{"formula": "ScZr₂B₂N₂", "sg": "R-3m", "xc": "optB86b-vdW", "formation energy [eV/atom]": -1.63}
{"formula": "VH₂", "sg": "I4/mmm", "xc": "r²SCAN", "formation energy [eV/atom]": -0.28}
{"formula": "PaOs2", "sg": "P63/mmc", "xc": "r²SCAN", "formation energy [eV/atom]": -0.32}
{"formula": "Sr₂B₃C₁₂PN₃", "sg": "P321", "xc": "r²SCAN", "formation energy [eV/atom]": -0.58}
{"formula": "LaNi2Si2", "sg": "I4/mmm", "xc": "r²SCAN", "formation energy [eV/atom]": -0.78}
{"formula": "ZrSnO₃", "sg": "R-3", "xc": "HSE06+D3", "formation energy [eV/atom]": -2.54}
{"formula": "Zr₃N₂", "sg": "Immm", "xc": "r²SCAN", "formation energy [eV/atom]": -1.60}
{"formula": "NaScTi₂O₆", "sg": "R3", "xc": "PBE0", "formation energy [eV/atom]": -3.17}